Simulation summary

Q: What does PET-MAD-S 1.6 (machine-learned potential) give for ScCu5Sb [No. 123]?
A: The volume is 15.7 Å³ per atom.

Task: estimate the hybrid DFT (HSE06) result for perovskite ScVO3 (under uniaxial strain of -0.5% in the [010] direction).
Answer: volume 10.2 Å³ per atom

Q: What does DFT (r2SCAN) give for Rb2AgCrI6 [No. 164] (alternating spin-up and spin-down (10-10) planes)?
A: The volume is 40.5 Å³ per atom.

Q: What does DFT (r2SCAN) give for LiFe3C [No. 221] (remark: doubtful)?
A: The volume is 11.5 Å³ per atom.

Q: What does DFT (r2SCAN) give for Ga4TiO8 [No. 12] (pressure: 4 GPa)?
A: The volume is 11.0 Å³ per atom.

Task: estimate the DFT (r2SCAN) result for CrFe5In2 [No. 139] (remark: doubtful).
Answer: volume 14.5 Å³ per atom

Task: estimate the GFN1-xTB (tight binding) result for CrNb9 [No. 123].
Answer: volume 18.0 Å³ per atom

Q: What does DFT (PBEsol) give for WMoRuCu [No. 25] (pressure: 10 GPa)?
A: The volume is 13.5 Å³ per atom.